Simulation summary

hybrid DFT (HSE06) run on Ag₃SbO₄ [P4₁22, no. 91] finished: calculated minimum direct energy gap = 1.45 eV, calculated E_gap with SO coupling = 1.04 eV, calculated SOC-corrected minimum direct gap = 1.43 eV
hybrid DFT (HSE06) run on Rh₅Ta₄Sb₅ [I-4, no. 82] finished: calculated minimum direct energy gap = 1.99 eV, calculated E_gap with SO coupling = 1.51 eV, calculated SOC-corrected minimum direct gap = 1.85 eV
hybrid DFT (HSE06) run on UTeI [Pmmn, no. 59] finished: calculated minimum direct energy gap = 1.49 eV
r2SCAN+rVV10 run on La₂CaSe₄ [I-42d, no. 122] finished: calculated minimum direct energy gap = 2.19 eV
r2SCAN+rVV10 run on Ba₃NaSbS₆ [R-3c, no. 167] finished: calculated minimum direct energy gap = 1.20 eV, calculated E_gap with SO coupling = 0.99 eV
hybrid DFT (HSE06) run on PbCs₃Ge₂Br₉ [P-3m1, no. 164] finished: calculated minimum direct energy gap = 1.27 eV, calculated E_gap with SO coupling = 0.66 eV, calculated SOC-corrected minimum direct gap = 0.66 eV
hybrid DFT (HSE06) run on Bi2Se2ICl [P3m1] finished: calculated minimum direct energy gap = 1.68 eV, calculated E_gap with SO coupling = 0.79 eV, calculated SOC-corrected minimum direct gap = 0.84 eV
hybrid DFT (HSE06) run on Mg₇Si₈O₂₄ [C2/m, no. 12] finished: calculated minimum direct energy gap = 5.68 eV, calculated E_gap with SO coupling = 5.68 eV